With HSE06, we obtain for the (001) surface of Sr2PdIn2 (C2/m) (11.0 Å film) (remark: doubtful) a density of states within about 0.2 eV of the Fermi level of 0.563 states/eV per atom.
Calculations on V3Mo2 (R-3m, rhombohedral) with r2SCAN+SOC yield a volume of 14 Å³ per atom.
Calculations on an Ir-for-Co substitution in FeCoAs (P31m, trigonal) (1 of 9 replaced) with r2SCAN yield a lattice constant a of 6.065 Å, a lattice constant c of 3.598 Å, a mean distance from the doped site to its 12 nearest neighbours of 2.664 Å and a change in volume per atom of 1.952 %.
Calculations on the (001) surface plane of Sc8Ta (I4/mmm, tetragonal) (t_film = 4.5 Å) with SOGGA yield a density of states within about 0.2 eV of the Fermi level of 2.133 states/eV per atom.
With PBEsol, we obtain for the (100) surface of Y4CoAg (C2/c) (12.2 Å film) a work function of 2.8 eV.
With HSE06, we obtain for a 2D slab of Ga2SeS a theoretical widest gap near the Fermi level of 3.120 eV and a theoretical gap between filled and empty levels of 3.120 eV.
With r2SCAN+rVV10, we obtain for KAg2FeV2O8 (P-3, trigonal) (remark: not the ground state) a theoretical widest gap near the Fermi level of 1.581 eV and a theoretical gap between filled and empty levels of 1.581 eV.
Calculations on the (110) surface plane of Ta2S3 (P21/m, monoclinic) (t_film = 11.4 Å) with PBEsol yield a surface energy of 1.8 J/m².